Calculated properties

According to r2SCAN+rVV10 on r2SCAN geometries, one impact of a neutral 25 eV Kr atom on bare W(110) (incident along the normal, on a line that passes 0.87 Å from W at the top and 0.84 Å from W 2.1 Å below the top, slab at 0 K, at the moment of the greatest force on the projectile) (remark: not checked against measurements; one trajectory, not a mean) has a potential energy relative to the slab at rest and the projectile at infinity of 14.85 eV.